Within strained cells' stresses (r²SCAN+rVV10), ScTlSe$_{2}$ [P6$_{3}$/mmc, no. 194] (temperature: 300, bands: hse06, carriers: electrons, doping: 19) is found to have a longitudinal modulus C$_{L}$ as entered in AMSET of 89 GPa. ordered SiTe$_{0.5}$S$_{0.5}$ [P2$_{1}$, no. 4] (temperature: 900, bands: hse06, carriers: holes, doping: 19) was studied in strained cells' stresses (r²SCAN+rVV10), where its longitudinal modulus C$_{L}$ as entered in AMSET equals 52 GPa. Ga$_{2}$Te$_{5}$ [I4/m, no. 87] (temperature: 600, carriers: holes, doping: 19) was studied in strained cells' stresses (r²SCAN+rVV10), where its longitudinal modulus C$_{L}$ as entered in AMSET equals 52 GPa. AuMgAgSiTe$_{4}$ [I$\bar{4}$, no. 82] (temperature: 600, bands: hse06, carriers: electrons, doping: 19) was studied in strained cells' stresses (r²SCAN+rVV10), where its longitudinal modulus C$_{L}$ as entered in AMSET equals 69 GPa. Within strained cells' stresses (r²SCAN), CuAu3Ga2Al2Te8 [P2] is found to have a longitudinal modulus C$_{L}$ as entered in AMSET of 84 GPa. Within strained cells' stresses (r²SCAN), CuAgSiTe$_{3}$ [Cc, no. 9] (temperature: 300, bands: hse06, carriers: holes, doping: 19) is found to have a longitudinal modulus C$_{L}$ as entered in AMSET of 79 GPa. Within strained cells' stresses (r²SCAN), Se$_{2}$S [P2$_{1}$/c, no. 14] (temperature: 900, bands: hse06, carriers: electrons, doping: 19) is found to have a longitudinal modulus C$_{L}$ as entered in AMSET of 18 GPa. Bi$_{4}$Ba$_{3}$ [Fdd2, no. 43] (temperature: 300, bands: hse06, carriers: holes, doping: 19) was studied in strained cells' stresses (r²SCAN+rVV10), where its longitudinal modulus C$_{L}$ as entered in AMSET equals 44 GPa. Within strained cells' stresses (r²SCAN), Ga12 K4 P10 Zn1 [I-43m, cubic] (temperature: 900, bands: hse06, carriers: electrons, doping: 19) is found to have a longitudinal modulus C$_{L}$ as entered in AMSET of 129 GPa. Within strained cells' stresses (r²SCAN), InNbRb$_{4}$P$_{4}$ [I222, no. 23] (temperature: 900, bands: hse06, carriers: holes, doping: 19) is found to have a longitudinal modulus C$_{L}$ as entered in AMSET of 37 GPa.